Calculations on Ta5 W3 (space group R32) with PET-MAD-S 1.6 (machine-learned potential) yield a speed of sound (shear waves, polycrystal) of 2.227 km/s and a Θ$_{D}$ (elastic) of 285.4 K.

With r2SCAN, we obtain for Al2 Ga1 N3 Zr6 (space group C2/m) a speed of sound (shear waves, polycrystal) of 3.742 km/s and a Θ$_{D}$ (elastic) of 488.3 K.

With MACE-MPA-0 (machine-learned potential), we obtain for N4 Ta3 W1 (space group C2) a speed of sound (shear waves, polycrystal) of 2.831 km/s and a Θ$_{D}$ (elastic) of 429.2 K.

With PET-OMAD-S (machine-learned potential), we obtain for As3 Sb5 Sc10 Se2 (space group Pm) a speed of sound (shear waves, polycrystal) of 2.856 km/s and a Θ$_{D}$ (elastic) of 336.4 K.

With r2SCAN, we obtain for Hf1 Mg4 Sc6 Zr1 (space group I4/mmm) a speed of sound (shear waves, polycrystal) of 3.096 km/s and a Θ$_{D}$ (elastic) of 356.7 K.

Calculations on Ba2 H3 In3 Sn3 Sr1 (space group R3) with PET-OMAD-S (machine-learned potential) yield a speed of sound (shear waves, polycrystal) of 1.923 km/s and a Θ$_{D}$ (elastic) of 217.3 K.

Calculations on La4 N4 Pd1 Pt1 (space group Cmmm) with SevenNet-l3i5 (machine-learned potential) yield a speed of sound (shear waves, polycrystal) of 2.239 km/s and a Θ$_{D}$ (elastic) of 283.8 K.

With PET-OMAD-S (machine-learned potential), we obtain for Ta3Mo3C4N2 (space group P2) a speed of sound (shear waves, polycrystal) of 4.125 km/s and a Θ$_{D}$ (elastic) of 621.5 K.